formula & space group & method & result \\
\hline
ZrTa5Nb6 & Immm & r²SCAN & interband ε2 (0.5 eV) 76; interband ε2 (0.75 eV) 23; interband ε2 (1 eV) 15; interband ε2 (1.25 eV) 14; interband ε2 (1.5 eV) 12; interband ε2 (2 eV) 9.4 \\
Sr2PdZn7 & P-4m2 & r²SCAN & interband ε2 (0.5 eV) 91; interband ε2 (0.75 eV) 54; interband ε2 (1 eV) 39; interband ε2 (1.25 eV) 29; interband ε2 (1.5 eV) 19; interband ε2 (2 eV) 11 \\
MnNi2PdN & P4/mmm & r²SCAN & interband ε2 (3 eV) 12; interband ε2 (5 eV) 8.1 \\
Sc2Ni4Ga3 & Cmce & r²SCAN & interband ε2 (0.5 eV) 83; interband ε2 (0.75 eV) 57; interband ε2 (1 eV) 37; interband ε2 (1.25 eV) 28; interband ε2 (1.5 eV) 22; interband ε2 (2 eV) 17 \\
Hf3Ir7Si4 & C2/m & r²SCAN & interband ε2 (3 eV) 17; interband ε2 (5 eV) 9.9 \\
BaAg5In & I-4m2 & r²SCAN & interband ε2 (3 eV) 6.6; interband ε2 (5 eV) 4.6 \\
La5Zn5Ga2 & C2/m & r²SCAN & interband ε2 (0.5 eV) 88; interband ε2 (0.75 eV) 51; interband ε2 (1 eV) 32; interband ε2 (1.25 eV) 27; interband ε2 (1.5 eV) 22; interband ε2 (2 eV) 20 \\
Rb3AuPo & P6_3/m & r2SCAN+rVV10 & interband ε2 (3 eV) 3.3; interband ε2 (5 eV) 5.7 \\
Ca2IrAu & P4/mmm & r²SCAN & interband ε2 (0.5 eV) 43; interband ε2 (0.75 eV) 33; interband ε2 (1 eV) 29; interband ε2 (1.25 eV) 35; interband ε2 (1.5 eV) 29; interband ε2 (2 eV) 14 \\
AgTe5 & Cm & r2SCAN+rVV10 & interband ε2 (3 eV) 16; interband ε2 (5 eV) 4.6 \\
Cu2HgGeTe2Se2 & C2 & r2SCAN+rVV10 & interband ε2 (0.5 eV) 4.6; interband ε2 (0.75 eV) 5.1; interband ε2 (1 eV) 6.3; interband ε2 (1.25 eV) 10; interband ε2 (1.5 eV) 12; interband ε2 (2 eV) 7.3 \\
Zr6C4As & Cmcm & r²SCAN & interband ε2 (0.5 eV) 43; interband ε2 (0.75 eV) 35; interband ε2 (1 eV) 28; interband ε2 (1.25 eV) 22; interband ε2 (1.5 eV) 18; interband ε2 (2 eV) 15 \\